## Zn₂SiS₄ [I4̄2m], electron carriers
HSE06 + spin-orbit coupling results
maximum S²σ/τ at 300 K for abs(S) ≥ 100 μV/K: 2.8 ×10¹⁰ W/(m K² s)
maximum S²σ/τ at 600 K for abs(S) ≥ 100 μV/K: 30 ×10¹⁰ W/(m K² s)